Calculated properties

crystal	case	theory	remark	core-level C 1s binding-energy shift (relative to C bonded to 3 H and Si in gaseous SiMe3(NHSiMe3)) [eV]
surface of dried amorphous SiO₂, with exposed Si atoms under strain and 1.4 free OH per square nanometre	C atom (bonded to 3 H and Si; C-Si 1.87 Å; one of 5 alike) of intact adsorbed SiMe3(NHSiMe3), adsorbate coverage of 0.69 per nm²	PBEsol ΔSCF on r2SCAN+rVV10 geometries	not checked against measurements; one small patch, and a learned potential made the glass; the surface is metastable, as it has a lower form	1.03